| Crystal | Case | Method | Remark | Dissociation energy for release of a free Cl atom, defect charge q = 0 in both initial and final states [eV] | Binding energy with respect to free atomic chlorine (positive if favorable) for a Fermi level at the Si₀.₂₅Ge₀.₇₅ valence band edge [eV] | Chlorine binding energy referenced to the isolated atom (Fermi energy at the center of the Si₀.₂₅Ge₀.₇₅ bandgap, positive if favorable) [eV] | Cl binding energy Eb (free-atom reference, positive if bound, EF at the Si₀.₂₅Ge₀.₇₅ CBM) [eV] |
|---|---|---|---|---|---|---|---|
| Si_2Ge≡Ge• dangling bond with added Cl, near the SiO₂/relaxed Si₀.₂₅Ge₀.₇₅(001) interface | 0.9 Å into the Si0.25Ge0.75 from interface 1 | HSE06 hybrid DFT | one site in one model; the site was built around H, so may be tight; a lower structure may be missing; not checked against measurements | 3.41 | 3.41 | 3.21 | 2.80 |